Compound  Space group  Theory  Debye characteristic temperature from elastic data [K]
Y₂PdNiAl₄  Amm2  DFT-PBEsol  407.6
ZrRh₂Au  P4/mmm  DFT-PBEsol  374.9
Ga₂BAlN₃As  Pm  DFT-PBEsol  630.6
Ge₄S₂SeTe  Cm  DFT (LDA)  256.2
Mg2HgN2  C2/m  DFT-PBEsol  309.5
hexagonal Na₃P  -  DFT-PBEsol  339.1
Cu₂ZrSe₃  C2/m  DFT-PBEsol  238.8
GaAl4P5  Imm2  PET-MAD-S 1.6 (machine-learned potential)  509.6